Computed values

When Ca4Cu2SO5 (space group C2/m) is calculated with DFT-PBEsol (remark: doubtful: the cell and its end members may not have kept one structure), the ΔH_mix relative to Ca2CuO3 (Immm) and Ca2CuS3 (Immm) is 60.91 meV per atom.